1. LuIn2GaO6 [P-6m2, No. 187]: DFT-PBE (remark: doubtful) mean distance from the Lu site to its 5 nearest neighbours 2.117 Å
2. La2YLuO6 [Pm], on the lattice of La2YScO6: DFT-PBE (remark: doubtful) mean distance from the Lu site to its 5 nearest neighbours 2.151 Å